First-principles data

individual Ir adatom on Pt(111) at +3% (tensile) in-plane biaxial strain / transition-state theory on r²SCAN+rVV10 with PBEsol's prefactor (remark: not checked against measurements; functionals disagree on its spin; the slab's magnetism may be an artefact; the prefactor is assumed, and may be tenfold off) / atomic exchange rate per path, adatom with surface atom, at 25 °C 1.4 s⁻¹ / atomic exchange rate per path, adatom with surface atom, at 100 °C 430 s⁻¹ / atomic exchange rate per path, adatom with surface atom, at 250 °C 300000 s⁻¹ / atomic exchange rate per path, adatom with surface atom, at 400 °C 1.1e+07 s⁻¹
individual W adatom on Au(111) at +1.5% (tensile) in-plane biaxial strain / transition-state theory on RPBE with r²SCAN+rVV10's prefactor (remark: not checked against measurements; the adatom is metastable, as it's lower once it enters or rearranges the surface; the prefactor is assumed, and may be tenfold off; only a scale, as the barrier is under 3 kT) / atomic exchange rate per path, adatom with surface atom, at 100 °C 2.1e+11 s⁻¹ / atomic exchange rate per path, adatom with surface atom, at 250 °C 4.2e+11 s⁻¹ / atomic exchange rate per path, adatom with surface atom, at 400 °C 6.2e+11 s⁻¹
isolated Nb adatom on Mo(211) / transition-state theory on r²SCAN+rVV10 (remark: this method missed its lab check on barriers; the slab's magnetism may be an artefact; the prefactor is assumed, and may be tenfold off) / atomic exchange rate per path, adatom with surface atom, at 25 °C 1.3e-10 s⁻¹ / atomic exchange rate per path, adatom with surface atom, at 100 °C 3.9e-06 s⁻¹ / atomic exchange rate per path, adatom with surface atom, at 250 °C 0.50 s⁻¹ / atomic exchange rate per path, adatom with surface atom, at 400 °C 340 s⁻¹
isolated Ti adatom on Ag(100) / transition-state theory on PBEsol with r²SCAN+rVV10's prefactor (remark: the same calculation in r2SCAN+rVV10 missed its lab check on barriers; the prefactor is assumed, and may be tenfold off) / atomic exchange rate per path, adatom with surface atom, at 25 °C 6000 s⁻¹ / atomic exchange rate per path, adatom with surface atom, at 100 °C 370000 s⁻¹ / atomic exchange rate per path, adatom with surface atom, at 250 °C 4.1e+07 s⁻¹ / atomic exchange rate per path, adatom with surface atom, at 400 °C 5.5e+08 s⁻¹